1. CrPtSbO<sub>6</sub> (P2<sub>1</sub>, #4), gap: own, wavelength: 589, thickness: 50: r2SCAN+U calculated absorption onset offset E<sub>onset</sub> − E<sub>g</sub> 0.12 eV, calculated Kane energy at the minimum direct band gap 0.01 eV, RI at 589 nm 2.71, Δn at 589 nm 0.083
2. (0 0 1)-oriented stannite ZnCu<sub>2</sub>SiTe<sub>4</sub> surface: r2SCAN+rVV10 surface energy σ 0.5 J/m2
3. Sc<sub>6</sub>IrO<sub>12</sub> (scandium iridium oxide) (R-3, #148): r2SCAN, with HSE06's ε∞ total (electronic + ionic) dielectric constant 24
4. SrBi2O4 (C2/m): r2SCAN+rVV10 density 7.61 g cm⁻³, ΔE vs. competing phases -24 meV atom⁻¹, cohesive energy per atom 4.54 eV atom⁻¹ [measured: density 7.392 g/cm³ (from XRD lattice parameters)]
5. VCaSi<sub>2</sub>O<sub>6</sub> (C2/c, #15): r2SCAN+U phonon mean free path at 50% cumulative lattice thermal conductivity at room temperature (BTE, r2SCAN+U) 24.6 nm, 4-phonon to total scattering rate ratio τ<sub>4ph</sub>⁻¹/τ<sub>tot</sub>⁻¹ for heat-carrying modes (phonon BTE, r2SCAN+U, 300 K) 10.3 %, ratio of polycrystalline (50 nm grains) to single-crystal lattice thermal conductivity at room temperature in r2SCAN+U 62.9 %
6. Sc<sub>2</sub>MgZn<sub>3</sub> intermetallic (P4/mmm, #123), spin-orbit: if heavy: anisotropic Eliashberg theory in r2SCAN r2SCAN superconducting critical temperature from the anisotropic Eliashberg equations with any spin–orbit coupling (SOC) correction applied 0.0 K
7. Bi<sub>2</sub>Ga<sub>4</sub>O<sub>9</sub> (bismuth gallium oxide) (P2<sub>1</sub>2<sub>1</sub>2, #18), temperature: 300: r2SCAN lattice thermal conductivity κ<sub>L</sub> in the c direction at room temperature from the phonon BTE with the r2SCAN functional 2.24 W/m-K
8. copper chromium diselenide (CuCrSe<sub>2</sub>) (R3m, #160): HSE06 calculated E<sub>g</sub> (direct) 1.69 eV, calculated energy gap including spin-orbit interaction 0.83 eV
9. cubic TaBaF7 (Pa-3): r2SCAN0, of the electrons alone, at long wavelengths birefringence δ 0.000, index of refraction 1.540
10. Ra<sub>2</sub>ZrS<sub>4</sub> (radium zirconium sulfide) (I4/mmm, #139): r2SCAN+rVV10, harmonic lowest zone-centre optical mode frequency calculated with r2SCAN (negative if imaginary) 51 cm^-1, highest optical phonon frequency at the Gamma point calculated with r2SCAN without LO/TO splitting 346 cm^-1, lowest r2SCAN phonon frequency at zone-boundary points q = G/2 (negative if imaginary) 27 cm^-1, largest imaginary phonon frequency (r2SCAN, given as negative, 0 if none) 0 cm^-1, maximum phonon frequency (r2SCAN) 451 cm^-1, average phonon frequency ⟨ω⟩ calculated with r2SCAN 156 cm^-1
11. Y<sub>11</sub>Ag<sub>4</sub>In<sub>9</sub> intermetallic (Cmmm, #65): r2SCAN V/N 25 A^3/atom
12. LaNi<sub>2</sub>Si (lanthanum nickel silicide) (Cmcm, #63): r2SCAN bulk elastic modulus 112 GPa
13. CaY2Se2S2 (Pnma), temperature: 300: Boltzmann equation in r2SCAN+rVV10 mean phonon thermal conductivity κ<sub>ph</sub> at room temperature calculated using r2SCAN with van der Waals corrections 2.71 W/m-K, lattice thermal conductivity along the least conductive direction at room temperature (BTE, r2SCAN) 1.56 W/m-K, max/min LTC anisotropy at room temperature (DFT-r2SCAN + BTE) 2.72, average phonon linewidth-to-frequency ratio at room temperature from the Boltzmann transport equation with r2SCAN 1.52 %, off-diagonal fraction κ<sub>OD</sub>/κ<sub>L</sub> at room temperature (BTE, r2SCAN) 9.82 %
14. chalcopyrite AgInS2 (I-42d), temperature: 600, bands: hse06, doping: 19: Boltzmann transport at a constant relaxation time (r2SCAN's bands fitted to HSE06's, with spin-orbit coupling) Seebeck coefficient at 600 K and a hole concentration of 10¹⁹ cm⁻³ in the constant relaxation time approximation 446 μV/K, conductivity mass of holes (p = 10¹⁹ cm⁻³, T = 600 K) 1.00 mₑ, N<sub>v</sub>*K* (p-type, 10¹⁹ cm⁻³, 600 K) 2.0, p-type power factor maximised over carrier concentration at 600 K for a 10 fs scattering time 35.0 μW/(cm K²), doping-optimized p-type power factor along the most favorable axis at 600 K for a 10 fs scattering time 35.1 μW/(cm K²), p-type power factor anisotropy at 600 K (best-axis peak over worst-axis value at the same doping) 1.0
15. MgHgSe<sub>2</sub> (magnesium mercury selenide) (Pmn2<sub>1</sub>, #31), temperature: 600, bands: hse06, carriers: electrons, doping: 19: strained cells' stresses (r2SCAN+rVV10) longitudinal modulus used as AMSET input 71 GPa
16. LaCdGa intermetallic (P6<sub>3</sub>/mmc, #194): r2SCAN largest atomic magnetic moment 0.05 Bohr magnetons, magnetization 0.02 T, magnitude of the spin polarisation P at the Fermi energy 4 %
17. huntite (CaMg<sub>3</sub>C<sub>4</sub>O<sub>12</sub>): r2SCAN calculated bandgap energy 5.7 eV
18. BaLa2O4 (Pnma): r2SCAN+rVV10 bulk elastic modulus 84 GPa
19. ZrMoGe (Pnma): r2SCAN V/N 17 A^3/atom
20. CdBe<sub>3</sub>S<sub>4</sub> (cadmium beryllium sulfide) (R3m, #160): HSE06 V/N 17 A^3/atom
21. alpha-SrSiO3 (C2/c): Boltzmann equation in r2SCAN off-diagonal fraction κ<sub>OD</sub>/κ<sub>L</sub> at room temperature (BTE, r2SCAN) 11.35 %, max/min LTC anisotropy at room temperature (DFT-r2SCAN + BTE) 1.41, lattice thermal conductivity along the least conductive direction at room temperature (BTE, r2SCAN) 2.63 W/m-K, mean relative phonon linewidth at room temperature (r2SCAN) 2.2 %, Tr(κ<sub>L</sub>)/3 at room temperature from DFT (r2SCAN) and the Boltzmann transport equation 3.00 W/m-K
22. BaYCuSe<sub>3</sub> (barium yttrium copper selenide) (Cmcm, #63): ensemble Monte Carlo (on r2SCAN's valleys corrected by HSE06) electron ⟨v⟩ over the first 50 nm travelled at F = 20 kV/cm 0.16 10⁷ cm/s, electron drift velocity v<sub>d</sub> at E = 20 kV/cm 0.172 10⁷ cm/s
23. Fe-langasite Fe<sub>3</sub>Ba<sub>3</sub>SbSi<sub>2</sub>O<sub>14</sub>: r2SCAN enthalpy of formation -2.5 eV atom⁻¹
24. chalcopyrite zinc silicon phosphide: r2SCAN magnetic moment 0.0 μ_B/atom
25. beta-germanium nitride (P6<sub>3</sub>/m, #176): Boltzmann equation in r2SCAN off-diagonal fraction κ<sub>OD</sub>/κ<sub>L</sub> at room temperature (BTE, r2SCAN) 0.30 %, max/min LTC anisotropy at room temperature (DFT-r2SCAN + BTE) 2.72, lattice thermal conductivity along the least conductive direction at room temperature (BTE, r2SCAN) 38.39 W/m-K, average phonon linewidth-to-frequency ratio at room temperature from the Boltzmann transport equation with r2SCAN 0.22 %, Tr(κ<sub>L</sub>)/3 at room temperature from DFT (r2SCAN) and the Boltzmann transport equation 60.35 W/m-K, mean phonon thermal conductivity κ<sub>ph</sub> at room temperature and 20 nm grain size calculated with the r2SCAN functional 13.52 W/m-K
26. Zr<sub>2</sub>TaTe<sub>6</sub> (zirconium tantalum telluride) (C2/m, #12): r2SCAN V/N 31 A^3/atom
27. ScTiO (scandium titanium oxide) (P4/nmm, #129): PBEsol elastic shear modulus 85 GPa, Young's modulus E 215 GPa
28. AlZnPS (R3m, #160): r2SCAN+rVV10, Reuss's bound at 300 K K<sub>R</sub> (300 K, r2SCAN+rVV10) 83.0 GPa
29. K<sub>3</sub>Tl<sub>4</sub>Te<sub>4</sub> (potassium thallium telluride) (Immm, #71): r2SCAN minimum plasma frequency over polarization directions 1.78 eV, second-highest principal plasma energy divided by the highest 1, flat-surface solar absorptance 71 %, daylight transmittance at a film thickness of 200 nm 2 %, localised surface plasmon Q factor (−ε<sub>1</sub>/ε<sub>2</sub>) for 555 nm light 0.00, power reflection coefficient at 555 nm 28 %
30. Heusler AlPd<sub>2</sub>Sc: r2SCAN enthalpy of formation -1.0 eV atom⁻¹
31. YNi<sub>3</sub>Si<sub>2</sub> (yttrium nickel silicide) (P6/mmm, #191): r2SCAN largest atomic magnetic moment 0.24 Bohr magnetons, magnetization 0.11 T, magnitude of the spin polarisation P at the Fermi energy 3 %
32. full-Heusler AlFeCo<sub>2</sub>: r2SCAN minimum plasma frequency over polarization directions 5.74 eV, second-highest principal plasma energy divided by the highest 1, flat-surface solar absorptance 42 %, daylight transmittance at a film thickness of 10 nm 10 %, localised surface plasmon Q factor (−ε<sub>1</sub>/ε<sub>2</sub>) for 633 nm light 0.00, power reflection coefficient at 633 nm 60 %